| compound | space group | case | theory | remark | result |
|---|---|---|---|---|---|
| Ir2B3 | P63/mmc | - | DFT-PBEsol | - | N(E) within ~0.2 eV of EF 0.234 states/eV per atom; VRH shear modulus G 118.8 GPa; polycrystalline Young's modulus (Hill) 315.7 GPa; c11 384.7 GPa; c12 235.0 GPa; c13 205.2 GPa |
| (010)-oriented Ti2GaGe3 surface | Amm2 | film thickness 10.9 Å | DFT (r2SCAN) | - | N(E) within ~0.2 eV of EF 0.559 states/eV per atom |
| (010)-oriented TiMoTaC3 surface | C2/m | film thickness 4.6 Å | DFT (r2SCAN) | - | N(E) within ~0.2 eV of EF 0.478 states/eV per atom |
| (110)-oriented ScZr3Cu4 surface | P4/mmm | film thickness 11.3 Å | DFT (r2SCAN) | - | N(E) within ~0.2 eV of EF 1.135 states/eV per atom |
| (001)-oriented Sr3Cu2Sn4 surface | C2/m | film thickness 9.1 Å | BEEF-vdW | - | N(E) within ~0.2 eV of EF 0.395 states/eV per atom |
| (100)-oriented TiNbMoCo surface | Imm2 | film thickness 11.1 Å | DFT (LDA) | - | N(E) within ~0.2 eV of EF 1.230 states/eV per atom |
| USb | Fm-3m | (001) surface, 9.1 Å film | PBEsol+SOC | - | N(E) within ~0.2 eV of EF 3.055 states/eV per atom; largest local magnetic moment (spin contribution) 2.071 Bohr magnetons; maximum magnitude of the site-projected orbital moment 3.199 Bohr magnetons |
| Y2Rh2Zn | Immm | (010) surface, 11.6 Å film | DFT-PBEsol | - | N(E) within ~0.2 eV of EF 0.568 states/eV per atom |
| (10-10)-oriented Mg4Pt2PdAu surface | R-3m | film thickness 5.2 Å | BEEF-vdW | - | N(E) within ~0.2 eV of EF 0.345 states/eV per atom |
| Sr2CuSi | R3m | - | DFT (r2SCAN) | - | N(E) within ~0.2 eV of EF 0.630 states/eV per atom; ⟨vF⟩ 3.654 10⁵ m/s |
| TiV3 | Cmcm | (001) surface, 4.2 Å film | hybrid DFT (HSE06) | - | N(E) within ~0.2 eV of EF 0.562 states/eV per atom |
| LaY3In2 | Pmc21 | (110) surface, 9.3 Å film | BEEF-vdW | - | N(E) within ~0.2 eV of EF 1.044 states/eV per atom |
| (11-20)-oriented CsPtF6 surface | R-3m | film thickness 4.0 Å | HSEsol+SOC | - | N(E) within ~0.2 eV of EF 0.699 states/eV per atom |
| (11-20)-oriented anti-CdI2-type CTa2 surface | - | film thickness 7.7 Å | DFT-PBEsol | - | N(E) within ~0.2 eV of EF 0.638 states/eV per atom |
| AuCu4 | I4/mmm | (110) surface, 7.7 Å film | hybrid DFT (HSE06) | - | N(E) within ~0.2 eV of EF 0.224 states/eV per atom |
| (010)-oriented Hf2RuSi2 surface | C2/m | film thickness 6.0 Å | DFT (r2SCAN) | - | N(E) within ~0.2 eV of EF 0.849 states/eV per atom |
| (100)-oriented Fe7Co surface | I4/mmm | film thickness 5.9 Å | DFT (r2SCAN) | - | N(E) within ~0.2 eV of EF 0.807 states/eV per atom; DOS spin polarization near EF -67.00 %; largest local magnetic moment (spin contribution) 3.059 Bohr magnetons |
| (001)-oriented LaAu4 surface | I4/mmm | film thickness 4.8 Å | DFT (r2SCAN) | doubtful | N(E) within ~0.2 eV of EF 0.381 states/eV per atom |
| (010)-oriented Ba2ZnAl2 surface | Immm | film thickness 6.8 Å | HISS+SOC | doubtful | N(E) within ~0.2 eV of EF 0.713 states/eV per atom |
| ScPo (scandium polonide) | P63/mmc | (11-20) slab, film thickness 6.0 Å | BEEF-vdW | - | N(E) within ~0.2 eV of EF 0.882 states/eV per atom |
| La3Au2As4 | C2/m | (010) surface, 8.4 Å film | DFT-PBEsol | - | N(E) within ~0.2 eV of EF 0.311 states/eV per atom |
| (100)-oriented La4Sn2O surface | I4/mmm | film thickness 4.8 Å | DFT (LDA) | - | N(E) within ~0.2 eV of EF 1.261 states/eV per atom |
| (10-10)-oriented CaZnIn surface | P-62m | film thickness 18.8 Å | hybrid DFT (HSE06) | - | N(E) within ~0.2 eV of EF 0.431 states/eV per atom |
| (11-20)-oriented LaY4Se5 surface | R-3m | film thickness 6.1 Å | r²SCAN+D3(BJ) | - | N(E) within ~0.2 eV of EF 0.619 states/eV per atom |